- tetragonal ZrOTe (P4/nmm): hybrid DFT (HSE06) calculated band gap 1.29 eV
- orthorhombic Mn2Co5Sb (Amm2): DFT (r2SCAN) calculated band gap 0.00 eV